formula & symmetry & case & method & remark & result \\
\hline
N on O's site with added H near the interface of amorphous SiO$_2$ on amorphous InGaZnO$_4$ (model 2) & - & 3.5 Å into the amorphous InGaZnO4 from interface 2 & HISS & one site in one model; a metastable level in HSE06; the passivant doesn't stay bonded at the defect; includes a wider rearrangement of the stack; an unsure charge correction; its depth differs with its charge; the same calculation in HSE06 missed its lab check & E(+6/+5) − E$_V$, with E$_V$ of amorphous InGaZnO$_4$ 1.45 eV; E(+5/+4) − E$_V$, with E$_V$ of amorphous InGaZnO$_4$ 1.42 eV; E(+4/+3) − E$_V$, with E$_V$ of amorphous InGaZnO$_4$ 1.74 eV \\
Ru$_2$Al$_3$ & I4/mmm & Na-on-Al substitution, the lowest of the inequivalent sites & optB86b-vdW on r2SCAN geometries & not checked against measurements & solution energy of Na relative to bulk Na and bulk Al 3.43 eV \\